First-principles data

| Compound | System | Theory | Remark | net atomic charge on the attacked As (Bader) [e] | Bader charge on the leaving Se atom [e] |
|---|---|---|---|---|---|
| As2Se3 in non-crystalline form | reaction As-Se + HCl → As-Cl + H-Se of one molecule with one As-Se bond, at one 2.42 Å bond picked for a low transition state, with the attacked As bonded to 3 Se, and the leaving Se to 2 As at an angle of 105° to the bond, before the molecule comes | r2SCAN+rVV10 | a learned potential made the glass | 0.52 | -0.31 |